Simulation summary

crystal, system, functional, remark, bond dissociation energy at 0 K [eV]
reaction AsHBr2(g) → AsHBr(g) + Br(g), -, r2SCAN-D4//ωB97X-D3(BJ), not checked against measurements, 2.62
the gas-phase dissociation HOBr → BrO + H, -, PBE0-D3(BJ)//ωB97X-D3(BJ), not checked against measurements, 3.93
the gas-phase dissociation BMe(NMe2) → B(NMe2) + CH3, -, CCSD(T)//ωB97X-D3(BJ), not checked against measurements, 2.80
gas-phase dissociation HfCpCl3 → HfCpCl2 + Cl, -, r2SCAN-D4//ωB97X-D3(BJ), not checked against measurements, 5.04
the gas-phase dissociation ScH(OMe)2 → ScH(OMe) + OCH3, -, r2SCAN-D4//ωB97X-D3(BJ), not checked against measurements, 4.86
gas-phase dissociation Ge(OMe) → Ge + OCH3, -, ωB97M-V//ωB97X-D3(BJ), not checked against measurements; an atom's spin-orbit lowering may be too small, 3.62
Mo(CO)3(PF3)(g) dissociating to Mo(CO)2(PF3)(g) and CO(g), -, ωB97M-V//ωB97X-D3(BJ), not checked against measurements, 1.46
reaction BeI2(g) → BeI(g) + I(g), -, PBE0-D3(BJ)//ωB97X-D3(BJ), not checked against measurements, 3.94
reaction NbFCl4(g) → NbFCl3(g) + Cl(g), -, PBE0-D3(BJ)//ωB97X-D3(BJ), not checked against measurements, 3.05
gas-phase dissociation InH(OEt) → In(OEt) + H, -, B2GP-PLYP-D3(BJ)//ωB97X-D3(BJ), not checked against measurements, 0.73
gas-phase dissociation BCl2(dmae) → BCl(dmae) + Cl, dmae: 2-dimethylaminoethoxo, PBE0-D3(BJ)//ωB97X-D3(BJ), not checked against measurements, 5.04
Ti(GeH3)Cl3(g) dissociating to TiCl3(g) and GeH3(g), -, PBE0-D3(BJ)//ωB97X-D3(BJ), not checked against measurements, 1.59